Computed values

[optB88-vdW//rev-vdW-DF2] reaction MoF₆* + H* → MoF₅* + HF* on the Mo(110) surface (remark: this method puts whole depositions too far uphill; an adsorbed state has a lower form, perhaps behind a barrier): surface reaction energy ΔE, each adsorbate in its own cell = -0.08 eV
[RPBE//r²SCAN+rVV10] Si(001)-(2×1) with spectator H adatoms and a single As atom buried directly below the reaction site, reaction Cl* + H* → HCl(g) (recombinative desorption) at the two atoms of one dimer (Si-Cl and Si-H), surface supercell of 2.36 nm² (remark: not checked against measurements): ΔE_rxn (adsorbed products, before desorption) = 1.69 eV
[optB88-vdW//rev-vdW-DF2] AlH₂(CH₃)* → AlH(CH₃)* + H* on the Al-terminated Al₃Ti(110) surface (remark: this method puts whole depositions too far uphill): surface reaction energy ΔE, each adsorbate in its own cell = 0.10 eV
[RPBE//r²SCAN+rVV10] Cu(111) (clean surface), reaction C4H10N* → C4H9* + HN* at a full inhibitor layer of butylamine (bound by BuNH2 → C4H10N* + ½ H2; 6.1 per nm²), supercell area of 1.48 nm² (remark: r2SCAN+rVV10 missed its lab check on layers' densities and losses; the products may lie far above their lowest places): reaction energy ΔE, products in the adsorbed state = 2.02 eV
[r²SCAN+rVV10//rev-vdW-DF2] the reaction CCHCH(O)CHCHC* + O* → CCHCHC(O)CHC* + OH* on Ru(10-15) (remark: not checked against measurements): surface reaction energy ΔE, each adsorbate in its own cell = -0.37 eV
[optB88-vdW//rev-vdW-DF2] surface decomposition of CH₃NH* to CH₂NH* + H* on the Si termination of TiSi₂(111) in the C54 phase (remark: not checked against measurements): surface reaction energy ΔE, each adsorbate in its own cell = 0.33 eV
[RPBE//rev-vdW-DF2] the reaction Ir(CH2CHCH2)(CO)3* → Ir(CH2CCH2)(CO)3* + H* on Ir(111) (remark: this method puts whole depositions too far uphill; a bond is so stretched that an adsorbate may be little more than its pieces; a ligand is bound by another atom than usual): surface reaction energy ΔE, each adsorbate in its own cell = -0.18 eV
[rev-vdW-DF2] C₂H₅(ads) → CH₃CH(ads) + H(ads) on Si-terminated PtSi(011) (axes b < a < c) (remark: not checked against measurements): surface reaction energy ΔE, each adsorbate in its own cell = 0.79 eV
[rev-vdW-DF2] SiH₂OC(CH₃)(CHC(CH₃)(O))(a) → SiHOC(CH₃)(CHC(CH₃)(O))(a) + H(a) on rhodium(211) (remark: not checked against measurements; a bond is so stretched that an adsorbate may be little more than its pieces): surface reaction energy ΔE, each adsorbate in its own cell = -0.60 eV
[r²SCAN on r²SCAN+rVV10 geometries] vitreous HfSiO₄, reaction Si-O + H2 → Si-H + H-O of one molecule with one Si-O bond, attack on Si with 4 O ligands, at one bond of length 1.59 Å selected for a low TS, leaving O attached to 1 Si and 1 Hf at 103° relative to the bond (remark: the same calculation in r2SCAN+rVV10 missed its lab check on reaction energies; a learned potential made the glass; other bonds change too; the search is unsure in glasses with a metal; the attacked bond doesn't fully break): reaction energy ΔE referenced to the isolated molecule and the bare glass, negative if favorable = 0.64 eV
[optB88-vdW//rev-vdW-DF2] the reaction CH3N(CH3)CH2CN(CH3)CH3* → CH3N(CH3)CH2C* + N(CH3)2* on Al/Ni-terminated NiAl(110) (remark: not checked against measurements): surface reaction energy ΔE, each adsorbate in its own cell = -0.24 eV
[RPBE//rev-vdW-DF2] the reaction SiI4* → SiI3* + I* on Si-terminated TaSi2(10-12) (remark: not checked against measurements; the surface itself rearranges): surface reaction energy ΔE, each adsorbate in its own cell = -1.21 eV
[rev-vdW-DF2] SiHI* -> SiH* + I* on δ-Ni₂Si(100) with Ni termination, in the b < a < c setting (remark: not checked against measurements): surface reaction energy ΔE, each adsorbate in its own cell = -0.40 eV
[r²SCAN+rVV10] amorphous SiO₂ with 4.1 OH per 100 Å² of surface, reaction O-[C6H15Si]* + MoCl5 → O-MoCl4* + [C6H15Si]Cl at a full inhibitor layer of butyl(dimethylamino)dimethylsilane (bound by SiMe2(nBu)(NMe2) + H* → SiC6H15* + C2H7N; 2.1 per nm²), supercell area of 1.45 nm² (remark: not checked against measurements; one patch of a glass that a learned potential made; the separated products may be too high; the slab has a lower form): ΔE, separated reactants → separated products = 0.36 eV
[r²SCAN+rVV10//rev-vdW-DF2] the reaction CHOH* → CH* + OH* on Si-terminated NiSi2(111) (remark: not checked against measurements): surface reaction energy ΔE, each adsorbate in its own cell = -1.24 eV
[rev-vdW-DF2] breakdown of SiClN(CH₃)₂ already adsorbed on Ni/Si-terminated NiSi(111) into N(CH₃)₂* and SiCl* (remark: not checked against measurements; the surface itself rearranges): surface reaction energy ΔE, each adsorbate in its own cell = -0.28 eV
[r²SCAN+rVV10] a-Si₃N₄ with an areal density of 4.3 per nm² for NH₂ and 4.3 per nm² for NH, reaction N-H* + SiH3(NiPr2) → N-SiH2(NiPr2)* + H2 (SiH3(NiPr2) = (diisopropylamino)silane), supercell area of 1.16 nm² (remark: not checked against measurements; its edge-sharing tetrahedra may be unusually reactive; one patch of a glass that a learned potential made; the slab has a lower form): energy of the adsorbed products relative to the separated reactants = -0.86 eV, ΔE, separated reactants → separated products = -0.84 eV, E(separated products) − E(separated reactants), with the surface annealed = -1.09 eV, gaseous product desorption energy = 0.02 eV
[rev-vdW-DF2] the reaction SiCl2SiCl3* → SiCl3* + SiCl2* on Si-terminated CoSi2(111) (remark: not checked against measurements): surface reaction energy ΔE, each adsorbate in its own cell = -0.72 eV
[RPBE//rev-vdW-DF2] surface reaction Si₂H₆_ads + I_ads → SiH₃SiH₂_ads + HI_ads on Si-terminated Mo₃Si(110) (remark: not checked against measurements; an adsorbate has partly split): surface reaction energy ΔE, each adsorbate in its own cell = 0.58 eV
[RPBE//r²SCAN+rVV10] otherwise clean 2×1 surface of fully strained Si₀.₅Ge₀.₅(001) on Si, in-plane strain −2.0%, reaction H* + H* → H2(g) (recombinative desorption) at neighbouring atoms of two dimers in one row (Si-H and Ge-H), surface supercell of 2.36 nm² (remark: not checked against measurements; one random arrangement of the alloy): ΔE_rxn (separated products) = 0.82 eV, ΔE_rxn (adsorbed products, before desorption) = 1.14 eV
[r²SCAN+rVV10//rev-vdW-DF2] elementary step Al(CH₃CH(CH₂)CH₃)3Cl* → Al(CH₃CH(CH₂)CH₃)3* + Cl* over the Al–Sc-terminated (111) surface of Al₃Sc (remark: this method puts whole depositions too far uphill): surface reaction energy ΔE, each adsorbate in its own cell = -0.45 eV
[optB88-vdW//rev-vdW-DF2] Al(CH₃)Br₂* → Al(CH₃)Br* + Br* on the Al-terminated Al₃Ta(110) surface (remark: this method puts whole depositions too far uphill): surface reaction energy ΔE, each adsorbate in its own cell = 0.39 eV
[RPBE//rev-vdW-DF2] ring opening of adsorbed cyclo[C(CHC)CHCHCHCH] to CHCHC(CHC)CHCH* on Ni(111) (remark: not checked against measurements): surface reaction energy ΔE, each adsorbate in its own cell = 0.88 eV
[rev-vdW-DF2 on r²SCAN+rVV10 geometries] vitreous MgAl₂O₄, reaction Al-O + H2O → Al-OH + H-O of one molecule with one Al-O bond, typical-bond average, N = 3 (remark: the same calculation in r2SCAN+rVV10 missed its lab check on reaction energies; a learned potential made the glass; the search is unsure in glasses with a metal; many such bonds gave no path; at some sites the attacked bond doesn't fully break; at some sites it includes a lasting rearrangement of the glass): reaction energy ΔE referenced to the isolated molecule and the bare glass, negative if favorable = 0.50 eV
[r²SCAN+rVV10] otherwise H-covered Si(110), reaction SnCl4(g) → SnCl3* + Cl* (dissociative adsorption) at two top atoms that surface each other across a trough (bare Si and bare Si), 1.25 nm² cell (remark: not checked against measurements): reaction energy ΔE, separated reactants → product = -3.12 eV
[optB88-vdW//r²SCAN+rVV10] TiN(100) (clean surface), reaction Mo(NMe2)4 → Mo(NMe2)3* + NMe2* (Mo(NMe2)4 = tetrakis(dimethylamido)molybdenum), supercell area of 1.16 nm² (remark: not checked against measurements): energy of the adsorbed products relative to the separated reactants = -2.95 eV
[RPBE//rev-vdW-DF2] CH₂CHCHC* → CHCHCHC* + H* on the Si-terminated NbSi₂(101̄2) surface (remark: not checked against measurements): surface reaction energy ΔE, each adsorbate in its own cell = -0.31 eV
[rev-vdW-DF2] SiBrN(CH₃)₂* → SiN(CH₃)₂* + Br* on the Si-terminated (101̄1) surface of hexagonal MoSi₂ (remark: not checked against measurements; the surface itself rearranges): surface reaction energy ΔE, each adsorbate in its own cell = -0.31 eV
[RPBE//rev-vdW-DF2] the reaction Rh(PF3)3* → Rh(PF3)2* + PF3* on Si-terminated MnP-type RhSi(011) (axes b < a < c) (remark: this method puts whole depositions too far uphill): surface reaction energy ΔE, each adsorbate in its own cell = -0.13 eV
[HSE06-D3(BJ)//r²SCAN+rVV10] amorphous HfO₂ with 6.7 OH per 100 Å² of surface, reaction RuCpEt(CO)2 → Ru(C5H5)(CO)2* + Et* (RuCpEt(CO)2 = dicarbonyl(cyclopentadienyl)(ethyl)ruthenium), supercell area of 1.19 nm² (remark: not checked against measurements; one patch of a glass that a learned potential made): energy of the adsorbed products relative to the separated reactants = 0.13 eV
[rev-vdW-DF2//r²SCAN+rVV10] bare MgO(100), etch step PF3(g) → F (on 2 Mg) + PF2 (on 2 Mg and 1 O) (PF3 breaking its P-F bond), 1.41 nm² cell (remark: not checked against measurements; the product is barely a minimum): ΔE (separated reactants → product) = -0.19 eV
[rev-vdW-DF2//r²SCAN+rVV10] bare W(110), reaction HfCp(NMe2)3 → Hf(C5H5)(NMe2)2* + NMe2* (HfCp(NMe2)3 = (cyclopentadienyl)tris(dimethylamido)hafnium) at a full inhibitor layer of butanethiol (bound by BuSH → C4H9* + S* + ½ H2; 2.7 per nm²), 1.48 nm² cell (remark: not checked against measurements; the inhibitors move aside, over an unknown barrier): energy of the adsorbed products relative to the separated reactants = 0.62 eV